Simulation summary

When ordered InP0.5Sb0.5(11-20) (R3m, #160) (8.8 Å thick) is calculated with PBE, the E_vac − E_CBM is 3.89 eV.